Simulation summary

formula & space group & functional & hole polaron mass [m_e] \\
\hline
Ga₄SnSb₂Te & I4̄2m, tetragonal & r2SCAN+rVV10 and r2SCAN & 0.32 \\
MgInGaSe₄ & I4̄, tetragonal & r2SCAN+rVV10 and r2SCAN & 1.1 \\
LiRhO₂ & Fd3̄m, cubic & r²SCAN & 17 \\
ScInSe₃ & Cmc2₁, orthorhombic & r2SCAN+rVV10 and r2SCAN & 0.96 \\
La5Y3O12 & I212121 & r²SCAN & 6.2 \\
α-BaZn2As2 & Pnma & r²SCAN & 0.35 \\
half-Heusler LiGaSi & - & r²SCAN & 0.17 \\
Zn₃Te₂Se & Cc, monoclinic & r2SCAN+rVV10 and r2SCAN & 0.52 \\
InGaAlSb₃ & Imm2, orthorhombic & r2SCAN+rVV10 and r2SCAN & 0.24 \\
YTiTaO6 & P21/c & r²SCAN & 7.1 \\
KSbP₂Se₆ & P2₁, monoclinic & r2SCAN+rVV10 and r2SCAN & 3.2 \\
Er₂HfS₅ & Pnma, orthorhombic & r²SCAN & 0.77 \\
Zn₄TeSe₃ & R3m, rhombohedral & r2SCAN+rVV10 and r2SCAN & 0.77 \\
ZnGeAsP & I212121 & r²SCAN & 0.35 \\
TiS₃ & P2₁/m, monoclinic & r2SCAN+rVV10 and r2SCAN & 0.83 \\
half-Heusler TiNiSn & F4̄3m, cubic & r²SCAN & 1.3 \\